Computed values

When ZrHfGe2O8 (#21) is calculated with PBEsol, the density is 6.105 g/cm³, the mean distance to the nearest neighbour is 1.928 Å, the lattice constant a is 5.388 Å, the lattice constant b is 10.17 Å, the lattice constant c is 5.388 Å and the mean distance from the Ge site to its 6 nearest neighbours is 1.925 Å.
We ran r2SCAN+rVV10 on Sb4SeTe5 (#8) (at 3 GPa) (remark: doubtful: the gap is so narrow that the bands may be crossed or inverted) and found that its computed band gap is 0.05 eV.
When InBNP (#156) is calculated with r2SCAN+rVV10, the density is 4.790 g/cm³, the mean distance to the nearest neighbour is 2.116 Å, the lattice constant a is 2.683 Å, the lattice constant c is 9.486 Å and the mean distance from the In site to its 9 nearest neighbours is 2.778 Å.
When YScAlN3 (Imm2) is calculated with AM05, the computed smallest direct gap is 1.012 eV.
We ran PBE on NiPt3Si4 (#6) (+1% biaxial strain in the (001) plane) and found that its longest distance from Si to its first shell of neighbours is 2.778 Å and its strain normal to the (001) plane is -0.953 %.
When HfSnS4 (#164) is calculated with LDA, the hole mass (harmonic mean over directions) is 0.688 m_e.
We ran PET-MAD-S 1.6 (machine-learned potential) on Al4CuRu (#65) (-1% biaxial strain in the (100) plane) and found that its volume is 13.7 Å³ per atom.
When NiCuFe2 (#166) is calculated with SevenNet-0 (machine-learned potential), the shear modulus (Hill average) is 62.78 GPa, the Young's modulus (Hill average) is 166.2 GPa, the elastic constant C11 is 297.9 GPa, the elastic constant C12 is 110.7 GPa, the elastic constant C13 is 43.47 GPa and the elastic constant C33 is 424.6 GPa.
We ran rSCAN on a 2D sheet of MoCrO6 (remark: doubtful) and found that its ionization energy is 9.10 eV.
When Nb3SnPb2O9 (#123) (+4.5% shear strain between [001] and [100]) is calculated with PBEsol, the density of states within about 0.4 eV of the Fermi level is 0.339 states/eV per atom, the energy relative to the unstrained cell is 0.760 meV/atom and the shear stress is 0.592 GPa.
When CdTe (Fm-3m) (on the lattice of YbTe) is calculated with PW91+SOC, the density of states within about 0.2 eV of the Fermi level is 0.523 states/eV per atom and the mean Fermi velocity is 4.302 10⁵ m/s.
When TiZrBa2O6 (#25) is calculated with PBE, the energy relative to the P4/mmm structure is 0.00 meV/atom.
We ran PBE on cubic strontium fluoride (#225) (+0.8% biaxial strain in the (110) plane) (remark: doubtful) and found that its hole mass (harmonic mean over directions) is 2.202 m_e.
We ran SCAN on Sn2Si4C3Ge3 (#8) (+2.4% biaxial strain in the (010) plane, other dimensions held) and found that its density of states within about 0.4 eV of the Fermi level is 0.166 states/eV per atom.
We ran r2SCAN on Hf3GeO8 (#65) and found that its formation energy is -3.12 eV per atom.
When Mg2RbAsSe (#119) is calculated with PBE, the elastic constant C11 is 46.73 GPa, the elastic constant C12 is 24.72 GPa, the elastic constant C13 is 13.46 GPa, the elastic constant C33 is 61.92 GPa and the elastic constant C44 is -2.06 GPa.
We ran PBE on CaLi9Co2 (P6/mmm) and found that its volume is 17.2 Å³ per atom.
When Al2Ni9Pd (#123) (-3% biaxial strain in the (001) plane, other dimensions held) is calculated with PET-OMat-S (machine-learned potential), the energy relative to the unstrained cell is 28.52 meV/atom and the mean in-plane stress, positive in tension is -14.53 GPa.
We ran AM05 on Hf4Cr3N7 (C2/m) and found that its magnetic moment is 0.51 μB per atom.
We ran PBE on In4NPAs2 (#8) (+2% biaxial strain in the (001) plane, other dimensions held) and found that its mean distance to the nearest neighbour is 2.437 Å, its shortest distance from In to its first shell of neighbours is 2.222 Å and its longest distance from In to its first shell of neighbours is 2.772 Å.
We ran r2SCAN on Ni2La3SrO8 (#38) and found that its largest spin moment on one atom is 1.470 μB.
When InAlNa2Si4O12 (#5) (-1.2% biaxial strain in the (001) plane) is calculated with PBE, the longest distance from Si to its first shell of neighbours is 1.675 Å and the strain normal to the (001) plane is 0.575 %.
We ran MACE-MPA-0 (machine-learned potential) on Co2LaGeSi (#107) (-1.5% biaxial strain in the (110) plane) and found that its volume is 16.3 Å³ per atom.
We ran PBEsol on Cu2CoTi (#99) (+1.5% biaxial strain in the (001) plane) and found that its lattice constant a is 3.083 Å, its lattice constant c is 5.187 Å, its density is 7.875 g/cm³, its mean distance to the nearest neighbour is 2.469 Å, its shortest distance from Cu to its first shell of neighbours is 2.472 Å and its longest distance from Cu to its first shell of neighbours is 3.083 Å.